DFT results

Compound & Symmetry & Case & Theory & Remark & Result & measured \\
\hline
Bi$_{4}$S$_{3}$ & R$\bar{3}$m & - & rVV10 & - & wavenumber of the lowest-lying optical phonon at the Brillouin zone centre (negative if imaginary) 15.65 cm⁻¹ & - \\
L12 Ni$_{3}$Ge & - & (111) biaxial strain, ε = -1.5% & PBEsol & - & calculated energy band gap 0.00 eV & - \\
GeTiO$_{4}$ & Cc & constrained to the GeSiO$_{4}$ lattice & PBEsol & without LO-TO splitting & highest optical phonon frequency at Γ 1001 cm⁻¹ & - \\
InGa3NP2As & Pmm2 & -1.5% biaxial strain in the (001) plane & PBEsol & without LO-TO splitting & highest optical phonon frequency at Γ 555 cm⁻¹ & - \\
CsNaZnS2 & I-4m2 & - & PBEsol & without LO-TO splitting & highest optical phonon frequency at Γ 351 cm⁻¹ & - \\
L12 Pt$_{3}$Al & - & - & vdW-DF2 & - & volume 16.6 Å³/atom & - \\
HgAs4Sb4S & R3m & - & PBEsol & - & calculated density 5.559 g cm⁻³; mean nearest-neighbour distance 2.653 Å; a 3.929 Å; unit-cell edge length c 68.34 Å; average distance from the As site to its 4 nearest neighbors 2.840 Å & - \\
CuBiOTe & P4/nmm & uniaxial strain ε = -1.5% along [100] & r2SCAN & - & N(E) within ~0.2 eV of E$_{F}$ 0.054 states/eV per atom; strain energy E$_{s}$ 1.465 meV atom⁻¹; uniaxial normal stress (compression negative) -1.633 GPa & - \\
Ag$_{2}$HgSiS$_{3}$Te & Cm & - & r²SCAN+D3(BJ)-ATM & - & E$_{form}$ -0.37 eV atom⁻¹ & - \\
CaAlGaPo$_{4}$ & I222 & - & HISS & - & calculated energy band gap 0.93 eV & - \\
ordered Sr$_{0.5}$Ca$_{0.5}$ScAsO & Pm & constrained to the SrCaSc$_{2}$P$_{2}$O$_{2}$ lattice & HSE06 & - & calculated energy band gap 1.00 eV & - \\
TeO2 & Fdd2 & - & r2SCAN & - & wavenumber of the lowest-lying optical phonon at the Brillouin zone centre (negative if imaginary) 143.8 cm⁻¹; mean κ$_{lat}$ (T = 300 K) 7.169 W/m-K; mean phonon thermal conductivity κ$_{ph}$ at 300 K, excluding phonon-isotope scattering 7.232 W/m-K & TeO2 (paratellurite, P41212): thermal conductivity 3 W/(m K) (single crystal) \\
ordered Al$_{0.5}$Ga$_{1.5}$NAs & P3m1 & under an applied pressure of 4 GPa & HSE06 & - & N(E) within ~0.2 eV of E$_{F}$ 0.056 states/eV per atom & - \\
nickel gallium sulfide & C2/m & uniaxial strain ε = -3% along [010] & optB88-vdW+U & - & magnetization M 0.00 μ_B/atom & - \\
Ag4Cd2InGa & Cmmm & - & r2SCAN & - & calculated density 9.341 g cm⁻³; mean nearest-neighbour distance 2.912 Å; a 6.247 Å; unit-cell edge length c 6.236 Å; average distance from the Cd site to its 12 nearest neighbors 2.990 Å & - \\
rutile germanium dioxide & - & uniaxial ε_[110] = +2.4%, ε$_{⊥}$ = 0 & TASK & - & calculated energy band gap 2.87 eV & unstrained GeO2 (rutile, P42/mnm): band gap 4.68 eV \\
Ca$_{2}$In$_{2}$S$_{5}$ & P$\bar{3}$m1 & (0001) biaxial strain, ε = -0.8% & r²SCAN+D3(BJ) & - & strain energy E$_{s}$ 1.013 meV atom⁻¹; mean biaxial stress (tension positive) -0.824 GPa & - \\
B$_{2}$Al$_{3}$P$_{2}$As$_{3}$ & R3m & - & PBEsol & - & wavenumber of the lowest-lying optical phonon at the Brillouin zone centre (negative if imaginary) 54.55 cm⁻¹; mean κ$_{lat}$ (T = 300 K) 19.52 W/m-K; lattice thermal conductivity perpendicular to the c axis at 300 K 23.30 W/m-K; mean phonon thermal conductivity κ$_{ph}$ at 300 K, excluding phonon-isotope scattering 19.63 W/m-K & - \\
ordered FrNaTe$_{0.75}$Se$_{0.25}$ & I4mm & uniaxial ε_[110] = +3%, ε$_{⊥}$ = 0 & r2SCAN & - & strain energy E$_{s}$ 3.129 meV atom⁻¹; uniaxial normal stress (compression negative) 0.819 GPa & - \\
Mg2Sc2Pd & I4/mmm & - & PBEsol & - & N(E) within ~0.2 eV of E$_{F}$ 0.702 states/eV per atom; isotropic shear modulus μ (Hill approximation) 32.17 GPa; aggregate Young's modulus Y (VRH) 81.58 GPa; elastic tensor component C$_{11}$ 97.70 GPa; elastic tensor component C$_{12}$ 47.17 GPa; elastic tensor component C$_{13}$ 43.60 GPa & - \\
Ba$_{3}$As$_{2}$P$_{4}$N$_{8}$O$_{6}$ & P$\bar{1}$ & uniaxial strain ε = +2.4% along [001] & PBEsol & without LO-TO splitting & highest optical phonon frequency at Γ 1155 cm⁻¹ & - \\
Ta2Ti & I4/mmm & - & MS-PBEl & - & N(E) within ~0.2 eV of E$_{F}$ 1.782 states/eV per atom; average v$_{F}$ 3.235 10⁵ m/s & - \\
CsKPb$_{2}$O$_{3}$ & C2 & - & r2SCAN & - & mean bond length at the K site for 6-fold coordination 2.953 Å; mean bond length at the Cs site for 6-fold coordination 3.133 Å & - \\
ordered Ga$_{0.25}$Al$_{0.75}$N & R3m & - & r2SCAN & - & volume 10.7 Å³/atom & - \\
MnPd$_{8}$ & I4/mmm & - & PBEsol & without LO-TO splitting & highest optical phonon frequency at Γ 211 cm⁻¹ & - \\
PbBrI & R$\bar{3}$m & (0001) biaxial strain, ε = +2% & HSE06+D3 & - & calculated smallest direct gap 3.073 eV; strain energy E$_{s}$ 2.658 meV atom⁻¹; mean biaxial stress (tension positive) 0.532 GPa & - \\
VFe$_{4}$AlGe$_{2}$ & R$\bar{3}$m & - & HSE06 & - & calculated energy band gap 1.21 eV & - \\
GeInSbSe & P3m1 & - & r²SCAN+rVV10 & doubtful & electron effective mass 0.13 m₀ & - \\
ordered Ta$_{0.5}$Nb$_{0.5}$Mo & Pm & - & HSE06 & - & N(E) within ~0.2 eV of E$_{F}$ 0.599 states/eV per atom; average v$_{F}$ 6.198 10⁵ m/s & - \\
La$_{3}$Tl$_{3}$S$_{3}$TeSe$_{2}$ & Cm & applied [100]–[010] shear of +3.6% & r2SCAN & - & strain energy E$_{s}$ 2.998 meV atom⁻¹; shear component of the stress tensor 0.835 GPa & - \\
Sr4Po3S & Pm-3m & - & PBEsol+SOC & - & E$_{form}$ -1.46 eV atom⁻¹ & - \\
c-zirconium(IV) nitride & I$\bar{4}$3d & (001) biaxial strain, ε = +1% & r2SCAN & - & wavenumber of the lowest-lying optical phonon at the Brillouin zone centre (negative if imaginary) 120.5 cm⁻¹ & - \\